| compound | method | λep | electronic MFP λe (T = 300 K) [nm] |
|---|---|---|---|
| AuCu3-type In3Y | r2SCAN | 0.497 | 9.418 |